{"compound": "Mg6CoSn2", "space_group": "P-62m, hexagonal", "system": "neutral Sn interstitial, periodic cell with 27 atoms", "method": "PBEsol", "DOS within ~0.4 eV of EF [states/eV per atom]": 0.402, "spin polarization near the Fermi level [%]": -5.07, "M_tot per cell [Bohr magnetons]": 0.676, "largest on-site spin moment [Bohr magnetons]": 0.442}
{"compound": "NaLaSe2", "space_group": "R-3m, rhombohedral", "system": "neutral La vacancy, periodic cell with 52 atoms", "method": "r²SCAN", "avg. 1NN radial relaxation around the defect (+ outward, − inward) [Å]": 0.019, "largest atomic shift in the host crystal [Å]": 0.085}
{"compound": "NbMo2", "space_group": "P-3m1, trigonal", "system": "(10-10) surface, slab thickness = 3.9 Å", "method": "LDA", "work function [eV]": 3.8}
{"compound": "YCuAs2", "space_group": "C2/m, monoclinic", "system": "Al substituting for As (4-fold site), 1 out of 16", "method": "HSE06", "remark": "doubtful: the cells may differ in a second way, such as a distortion that only some of them made, so their differences needn't come from the stated change", "DOS within ~0.4 eV of EF [states/eV per atom]": 0.212}
{"compound": "chalcopyrite AgAlSe2", "system": "Na substituting for Ag, 1 out of 10", "method": "r2SCAN+D3(BJ)", "remark": "doubtful: it includes the strain energy of another functional's geometry", "energy of substitution [eV]": -1.9}
{"compound": "Ba2SrWO6", "space_group": "C2/m, monoclinic", "system": "(0 1 0) surface, slab thickness = 12.0 Å", "method": "HSE06", "computed Eg^dir [eV]": 3.881}
{"compound": "SrPdTe", "space_group": "P-6m2", "system": "(11-20) surface, 9.2 Å film", "method": "PBEsol", "ionization energy [eV]": 3.8}
{"compound": "Ca2Pt4ZnSi3", "space_group": "P-4m2, tetragonal", "system": "Ga substituting for Pt (site 2 of 3), 1 out of 16", "method": "r²SCAN", "remark": "doubtful", "energy of substitution [eV]": 1.2}
{"compound": "NbOCl2Br", "space_group": "C2, monoclinic", "system": "S substituting for Br, 1 out of 6", "method": "PBEsol", "computed widest DOS gap near the Fermi level EF [eV]": 1.415, "computed ε(lowest unoccupied) − ε(highest occupied) [eV]": 0.446}
{"compound": "Zr2O", "space_group": "P42/mnm, tetragonal", "method": "r²SCAN", "volume per atom [Å³/atom]": 16}
{"compound": "SrRu2BGe2", "space_group": "P4/mmm, tetragonal", "system": "neutral B vacancy, periodic cell with 24 atoms", "method": "r²SCAN", "avg. 1NN radial relaxation around the defect (+ outward, − inward) [Å]": 0.108, "largest atomic shift in the host crystal [Å]": 0.108}
{"compound": "Ti2PtNiAl2", "space_group": "P-6m2", "method": "PBEsol", "lowest zone-center optical phonon frequency (negative if imaginary) [cm⁻¹]": 54.23}
{"compound": "double perovskite Ca2OsInO6", "system": "neutral O vacancy (next to 1 Ca, 1 In and 1 Os), periodic cell with 40 atoms", "method": "r²SCAN", "remark": "not the ground state", "avg. 1NN radial relaxation around the defect (+ outward, − inward) [Å]": -0.207, "largest atomic shift in the host crystal [Å]": 0.639}
{"compound": "Ta4OsRu3", "space_group": "C2", "method": "PBEsol", "DOS within ~0.4 eV of EF [states/eV per atom]": 0.718, "mixing energy relative to TaRu and TaOs in the Imma structure [meV/atom]": -4.039}
{"compound": "C14 TiZn2", "space_group": "P63/mmc", "system": "Ga substituting for Zn (12-fold site), 1 in 24", "method": "r²SCAN", "remark": "doubtful", "M_tot per cell [Bohr magnetons]": 16.27}
{"compound": "NiSeO3", "space_group": "Pnma", "system": "(100) surface, 5.8 Å film", "method": "r²SCAN", "remark": "not the ground state", "ionization energy [eV]": 7.0}
{"compound": "TiRh2Al", "space_group": "I4/mmm, tetragonal", "system": "(1 0 0) surface, slab thickness = 4.1 Å", "method": "HISS", "computed VBM–CBM gap [eV]": 0.0}
{"compound": "Hf5NbRu6", "space_group": "Immm, orthorhombic", "system": "neutral Ru vacancy (next to 6 Hf and 2 Nb), periodic cell with 24 atoms", "method": "r²SCAN", "avg. 1NN radial relaxation around the defect (+ outward, − inward) [Å]": -0.051, "largest atomic shift in the host crystal [Å]": 0.076}
{"compound": "GaIn4BP6", "space_group": "Cm, monoclinic", "method": "r²SCAN", "directionally averaged hole effective mass (harmonic mean) [m0]": 0.228}
{"compound": "Cs2VCl4Br2", "space_group": "I4/mmm, tetragonal", "method": "r²SCAN", "remark": "doubtful: the run may have ended in a false, metastable or unconverged electronic or spin state", "DOS within ~0.4 eV of EF [states/eV per atom]": 0.333, "spin polarization near the Fermi level [%]": 98.66, "largest on-site spin moment [Bohr magnetons]": 1.079}
{"compound": "Sr2Ga6Al7Si", "space_group": "Immm, orthorhombic", "system": "near configuration", "method": "r²SCAN", "shortest Si–Si distance [Å]": 2.497}
{"compound": "SrLa2Ag2Al7", "space_group": "C2/m, monoclinic", "system": "Cd substituting for Ag, 1 out of 6", "method": "PBEsol", "DOS within ~0.4 eV of EF [states/eV per atom]": 0.424}
{"compound": "NbMo6", "space_group": "R-3, rhombohedral", "system": "neutral Nb vacancy, periodic cell with 35 atoms", "method": "r2SCAN+D3(BJ)-ATM", "DOS within ~0.4 eV of EF [states/eV per atom]": 0.592}
{"compound": "CrAlSe3", "space_group": "Cmc21", "system": "sheet, 2 layers", "method": "r²SCAN", "largest on-site spin moment [Bohr magnetons]": 3.054}